Computed values

Q: What does r2SCAN give for Mn6CoRu (space group Cmmm)?
A: The volume is 13.5 A^3/atom.

Q: What does Boltzmann equation in the hybrid HSE06, with K's mass set to 7 give for K1 Pt2 S3 (space group R-3m, no. 166) (temperature: 300, mass of: K, mass: 7.0)?
A: The wave-like tunneling fraction of κL at 300 K from the HSE06 Boltzmann transport equation with one element's atomic mass altered is 1.67 %, the four-phonon scattering fraction for heat-carrying phonons at 300 K (BTE, HSE06, one element's mass changed) is 11.4 %, the κL-weighted median phonon MFP at 300 K (HSE06 BTE, one element's atomic mass modified) is 118.8 nm, the a-axis phonon thermal conductivity κph at T = 300 K from HSE06 Boltzmann transport with one element's mass artificially changed is 11.67 W/m·K, the κph,b (300 K, HSE06 BTE, modified mass for one atomic species) is 11.67 W/m·K and the κ_lat,c (300 K, BTE, HSE06, mass substitution on one element) is 0.77 W/m·K.

Q: What does an optimally tuned hybrid (PBE-based) give for perovskite CaZrS3 (space group Pnma)?
A: The optimally tuned short-range exact-exchange fraction is 25.6 % and the Wannier spread Ω of the orbital used for tuning is 2.47 Å².

Q: What does r2SCAN with the coupling to phonons give for In1 S1 Sc2 (space group R-3m, no. 166)?
A: The electronic heat capacity coefficient calculated with r2SCAN, after any correction for spin-orbit interaction is 6.10 mJ/(mol K²).

Task: estimate the r2SCAN result for Ga9 Ir3 Sr2 (space group C2/c, no. 15).
Answer: shear modulus of elasticity 62 GPa and elastic modulus 156 GPa

Task: estimate the r2SCAN result for TiNiP2 (space group Pnma).
Answer: spectral width of the hyperbolic region 0.00 eV, chroma C* 4, CIELAB lightness 74.8, CIE a* -1, CIE b* 4 and lowest plasma energy Ep over electric-field directions 2.79 eV

Q: What does r2SCAN give for the (211) surface plane of As1 Cd1 Ge1 P1 (space group I2_12_12_1, no. 24)?
A: The γ_surf is 0.71 J/m².

Q: What does r2SCAN give for As4 Ba3 Cu4 (space group C2/m, no. 12)?
A: The formation energy from the elements is -0.76 eV atom⁻¹.